First-principles data

When a tin dopant on a silicon site in 4H-SiC (4H structure, h site of the Si sublattice, charge-neutral defect) is calculated with HSE06 (remark: from a small supercell, whose images affect the defect strongly), the minimum principal value of the onsite force-constant tensor Φii of the tin atom is 25.8 eV/Å², the Sn self-force constant in the principal direction of intermediate stiffness is 26.5 eV/Å² and the on-site IFC of Sn (stiffest axis) is 26.5 eV/Å².
We ran r²SCAN on a tin dopant on a boron site in cubic BAs (in the q = +1 charge state) and found that its onsite force constant Φii of the tin atom along any direction is 20.0 eV/Å².